Simulation summary

Task: estimate the DFT (r2SCAN) result for a phosphorus atom occupying a selenium lattice site (P_Se) (5-fold site) in RbSnSe₂S (P-1) (1 out of 12).
Answer: lattice constant a 6.954 Å, lattice constant b 7.109 Å, lattice constant c 7.938 Å, mean distance from the doped site to its 2 nearest neighbours 2.385 Å and change in volume per atom -1.575 %

Q: What does hybrid DFT (HSE06) give for the (1 1 0) MgTaRh₂ surface (P4/mmm) (6.4 Å thin film) (remark: doubtful: it includes the strain energy of another functional's geometry)?
A: The surface energy is 1.94 J/m².